1. HfO2 (Pca21), C on O's site, on the O site with 4 Hf neighbours at a mean 2.18 Å, net spin 1 μB at charge +3 and 0 μB at charge +2: r²SCAN + one-dimensional multiphonon theory with HSE06 coupling (remark: it has rearranged away from the named sites; such values missed their lab check badly, and real capture can be far faster) hole trapping cross-section at room temperature, direct multiphonon mechanism, trap charge +2 before capture 1.4e-20 cm²
2. tetragonal TiSrO3, mercury on the titanium site (Hg_{Ti}), total spin moment of 1 μB in the +1 charge state and 0 μB in the 0 charge state, with a metastable structure in the +1 charge state: DD-r²SCAN + one-dimensional multiphonon theory with HSE06 coupling (remark: one charge is never the lowest (negative U); depends on the cell's size; may include a distortion of the host itself; other routes probably dominate; such values missed their lab check badly, and real capture can be far faster) electron-capture cross section of the +1 charge state at room temperature, direct multiphonon process 2.5e-19 cm²
3. GaAs, hydrogen-nitrogen pair (H_{i}–N_{As}), total spin moment of 1 μB in the 0 charge state and 0 μB in the -1 charge state, with a metastable structure in the -1 charge state: HISS + one-dimensional multiphonon theory with HSE06 coupling (remark: such values missed their lab check badly, and real capture can be far faster) electron-capture cross section of the 0 charge state at room temperature, direct multiphonon process 1.6e-14 cm²
4. 4H-SiC, fluorine-carbon pair (F_{C}–C_{Si}), h site of Si, k site of C, net magnetization 0 μB in the +3 charge state and 1 μB in the +2 charge state, +3 charge state in a metastable structure: r²SCAN + one-dimensional multiphonon theory with HSE06 coupling (remark: the repulsion is overstated; such values missed their lab check badly, and real capture can be far faster) hole trapping cross-section at room temperature, direct multiphonon mechanism, trap charge +2 before capture 4.8e-21 cm²
5. zinc-blende SiGe (F-43m), P on Si's site next to a vacancy of Si, an ordered alloy, net spin 2 μB at charge -1 and 1 μB at charge -2: DD-r²SCAN + one-dimensional multiphonon theory with HSE06 coupling (remark: the same atoms are lower as another defect; the spin is unsure; from an extrapolated curve; such values missed their lab check badly, and real capture can be far faster) electron-capture cross section of the -1 charge state at room temperature, direct multiphonon process 2.8e-16 cm²
6. hexagonal La2O3 (P-3m1), germanium on the lanthanum site (Ge_{La}), total magnetic moment 0 μB for q = +1 and 1 μB for q = 0: r²SCAN + one-dimensional multiphonon theory with HSE06 coupling (remark: one charge is never the lowest (negative U); the host also self-traps holes; such values missed their lab check badly, and real capture can be far faster) hole trapping cross-section at room temperature, direct multiphonon mechanism, trap charge 0 before capture 6.3e-19 cm²
7. bixbyite In2O3, gold on the indium site (Au_{In}), In site with 6 O ligands, mean bond length 2.18 Å, net spin moment 0 μB when the charge is +2 and 1 μB when it is +1: r²SCAN + one-dimensional multiphonon theory with HSE06 coupling (remark: one charge is never the lowest (negative U); the host also self-traps holes; other routes probably dominate; the repulsion is overstated; such values missed their lab check badly, and real capture can be far faster) hole trapping cross-section at room temperature, direct multiphonon mechanism, trap charge +1 before capture 7.9e-22 cm²
8. anatase TiO2 (I4_1/amd), titanium vacancy (V_{Ti}), total spin moment of 2 μB in the 0 charge state and 1 μB in the -1 charge state, with a metastable structure in the -1 charge state: HSE06 + one-dimensional multiphonon theory (remark: one charge is never the lowest (negative U); from an extrapolated curve; such values missed their lab check badly, and real capture can be far faster) electron-capture cross section of the 0 charge state at room temperature, direct multiphonon process 5.2e-16 cm², electron-capture cross section of the 0 charge state at 150 K, direct multiphonon process 6.6e-16 cm², electron-capture cross section of the 0 charge state at 450 K, direct multiphonon process 4.3e-16 cm², electron capture coefficient C_n at room temperature by direct multiphonon capture, initial charge state 0 6.6e-09 cm³/s, local Arrhenius activation energy of the electron-capture cross-section σ_n at about 300 K, trap charge 0 before capture -0.01 eV
9. tetragonal GeO2, molybdenum on the germanium site (Mo_{Ge}), total magnetic moment 0 μB for q = +2 and 1 μB for q = +1: HISS + one-dimensional multiphonon theory with HSE06 coupling (remark: other routes probably dominate; such values missed their lab check badly, and real capture can be far faster) hole trapping cross-section at room temperature, direct multiphonon mechanism, trap charge +1 before capture 1.1e-21 cm²
10. baddeleyite (ZrO2), cadmium on the zirconium site (Cd_{Zr}), total magnetic moment 2 μB for q = +2 and 1 μB for q = +1: DD-r²SCAN + one-dimensional multiphonon theory with HSE06 coupling (remark: the same atoms are lower as another defect; the host also self-traps holes; from an extrapolated curve; such values missed their lab check badly, and real capture can be far faster) hole trapping cross-section at room temperature, direct multiphonon mechanism, trap charge +1 before capture 2e-17 cm²
11. diamond cubic Si (Fd-3m), Ge on Si's site next to Pt on Si's site, net spin 1 μB at charge +1 and 0 μB at charge 0: DD-r²SCAN + one-dimensional multiphonon theory with HSE06 coupling (remark: the spin is unsure; the pair isn't bound at some charges; the carrier changes its orbital on the way; from an extrapolated curve; such values missed their lab check badly, and real capture can be far faster) hole trapping cross-section at room temperature, direct multiphonon mechanism, trap charge 0 before capture 3.9e-16 cm²
12. cubic Y2O3 (Ia-3), vacancy of Y, on the Y site with 6 O neighbours at a mean 2.28 Å, net spin 1 μB at charge 0 and 0 μB at charge -1: r²SCAN + one-dimensional multiphonon theory with HSE06 coupling (remark: one charge is never the lowest (negative U); the host also self-traps holes; from an extrapolated curve; near or past the s-wave limit, so it only shows fast capture; such values missed their lab check badly, and real capture can be far faster) hole trapping cross-section at room temperature, direct multiphonon mechanism, trap charge -1 before capture 4.7e-14 cm²
13. wurtzite ZnO (P63mc), Tc on Zn's site, net spin 3 μB at charge +2 and 4 μB at charge +1, in a metastable form at charge +2: DD-r²SCAN + one-dimensional multiphonon theory with HSE06 coupling (remark: near or past the s-wave limit, so it only shows fast capture; such values missed their lab check badly, and real capture can be far faster) electron-capture cross section of the +2 charge state at room temperature, direct multiphonon process 2.5e-13 cm²
14. monoclinic ZnGaInO4 (P2/m), nitrogen-lithium pair (N_{O}–Li_{Zn}), ordered cation arrangement, O site bonded to 2 Ga and 2 Zn at 2.03 Å on average, net magnetization 1 μB (q = +1), 0 μB (q = 0): HISS + one-dimensional multiphonon theory with HSE06 coupling (remark: one charge is never the lowest (negative U); such values missed their lab check badly, and real capture can be far faster) hole trapping cross-section at room temperature, direct multiphonon mechanism, trap charge 0 before capture 1.3e-15 cm²
15. tetragonal ZrSiO4 (I4_1/amd), zirconium vacancy (V_{Zr}), total spin moment of 0 μB in the 0 charge state and 1 μB in the -1 charge state, with a metastable structure in the -1 charge state: HSE06 + one-dimensional multiphonon theory (remark: a lower electronic state was found; one charge is never the lowest (negative U); the carrier changes its orbital on the way; from an extrapolated curve; near or past the s-wave limit, so it only shows fast capture; such values missed their lab check badly, and real capture can be far faster) electron-capture cross section of the 0 charge state at room temperature, direct multiphonon process 1.2e-14 cm², electron-capture cross section of the 0 charge state at 150 K, direct multiphonon process 1.8e-14 cm², electron-capture cross section of the 0 charge state at 450 K, direct multiphonon process 8.6e-15 cm², electron capture coefficient C_n at room temperature by direct multiphonon capture, initial charge state 0 6.6e-08 cm³/s, local Arrhenius activation energy of the electron-capture cross-section σ_n at about 300 K, trap charge 0 before capture -0.02 eV
16. sinoite (Si2N2O), fluorine on the oxygen site (F_{O}), total spin moment of 1 μB in the 0 charge state and 0 μB in the -1 charge state, with a metastable structure in the 0 charge state: HSE06 + one-dimensional multiphonon theory (remark: one charge is never the lowest (negative U); it has rearranged away from the named sites; one vibration describes it poorly; near or past the s-wave limit, so it only shows fast capture; depends on where the coupling is taken; such values missed their lab check badly, and real capture can be far faster) electron-capture cross section of the 0 charge state at room temperature, direct multiphonon process 6.7e-14 cm², electron-capture cross section of the 0 charge state at 150 K, direct multiphonon process 7.9e-14 cm², electron-capture cross section of the 0 charge state at 450 K, direct multiphonon process 6.3e-14 cm², electron capture coefficient C_n at room temperature by direct multiphonon capture, initial charge state 0 1.2e-06 cm³/s, local Arrhenius activation energy of the electron-capture cross-section σ_n at about 300 K, trap charge 0 before capture 0.00 eV
17. GaSb, oxygen on the antimony site (O_{Sb}), total magnetic moment 0 μB for q = +1 and 1 μB for q = 0: HISS + one-dimensional multiphonon theory with HSE06 coupling (remark: one charge is never the lowest (negative U); from an extrapolated curve; such values missed their lab check badly, and real capture can be far faster) hole trapping cross-section at room temperature, direct multiphonon mechanism, trap charge 0 before capture 1.2e-15 cm²
18. AlN, aluminum antisite on the nitrogen site (Al_{N}), total magnetic moment 3 μB for q = +1 and 2 μB for q = 0: HISS + one-dimensional multiphonon theory with HSE06 coupling (remark: the carrier changes its orbital on the way; from an extrapolated curve; other routes probably dominate; such values missed their lab check badly, and real capture can be far faster) electron-capture cross section of the +1 charge state at room temperature, direct multiphonon process 1e-20 cm²
19. monoclinic Ga2O3, hydrogen-nitrogen pair (H_{i}–N_{O}), O site with 3 Ga ligands, mean bond length 1.87 Å, net spin moment 1 μB when the charge is +1 and 0 μB when it is 0, metastable geometry at charge 0: DD-r²SCAN + one-dimensional multiphonon theory with HSE06 coupling (remark: one charge is never the lowest (negative U); other routes probably dominate; such values missed their lab check badly, and real capture can be far faster) electron-capture cross section of the +1 charge state at room temperature, direct multiphonon process 2e-18 cm²
20. ZnSe, iron on the zinc site (Fe_{Zn}), total magnetic moment 5 μB for q = +1 and 4 μB for q = 0: HISS + one-dimensional multiphonon theory with HSE06 coupling (remark: such values missed their lab check badly, and real capture can be far faster) hole trapping cross-section at room temperature, direct multiphonon mechanism, trap charge 0 before capture 1.4e-16 cm²
21. HfZrO4 (Pc), Au on Hf's site, net spin 1 μB at charge -4 and 0 μB at charge -5, in a metastable form at charge -4: HSE06 + one-dimensional multiphonon theory (remark: one charge is never the lowest (negative U); it has rearranged away from the named sites; an unsure charge correction; the repulsion is overstated; such values missed their lab check badly, and real capture can be far faster) electron-capture cross section of the -4 charge state at room temperature, direct multiphonon process 1.3e-23 cm², electron-capture cross section of the -4 charge state at 450 K, direct multiphonon process 2.5e-22 cm², electron capture coefficient C_n at room temperature by direct multiphonon capture, initial charge state -4 1.1e-16 cm³/s, local Arrhenius activation energy of the electron-capture cross-section σ_n at about 300 K, trap charge -4 before capture 0.20 eV
22. beta-Si3N4, oxygen-aluminum pair (O_{N}–Al_{Si}), N site with 3 Si ligands, mean bond length 1.73 Å, net spin moment 1 μB when the charge is -1 and 0 μB when it is -2: HSE06 + one-dimensional multiphonon theory (remark: one charge is never the lowest (negative U); the pair isn't bound at some charges; such values missed their lab check badly, and real capture can be far faster) electron-capture cross section of the -1 charge state at room temperature, direct multiphonon process 1e-18 cm², electron-capture cross section of the -1 charge state at 150 K, direct multiphonon process 1.5e-19 cm², electron-capture cross section of the -1 charge state at 450 K, direct multiphonon process 2.4e-18 cm², electron capture coefficient C_n at room temperature by direct multiphonon capture, initial charge state -1 1.5e-11 cm³/s, local Arrhenius activation energy of the electron-capture cross-section σ_n at about 300 K, trap charge -1 before capture 0.06 eV
23. alpha-quartz SiO2 (P3_221), vacancy-zirconium pair (V_{O}–Zr_{Si}), total magnetic moment 1 μB for q = +1 and 0 μB for q = 0: r²SCAN + one-dimensional multiphonon theory with HSE06 coupling (remark: one charge is never the lowest (negative U); such values missed their lab check badly, and real capture can be far faster) hole trapping cross-section at room temperature, direct multiphonon mechanism, trap charge 0 before capture 8.8e-17 cm²
24. MgO, boron on the magnesium site (B_{Mg}), total magnetic moment 0 μB for q = +1 and 1 μB for q = 0: r²SCAN + one-dimensional multiphonon theory with HSE06 coupling (remark: from an extrapolated curve; near or past the s-wave limit, so it only shows fast capture; such values missed their lab check badly, and real capture can be far faster) electron-capture cross section of the +1 charge state at room temperature, direct multiphonon process 1.2e-13 cm²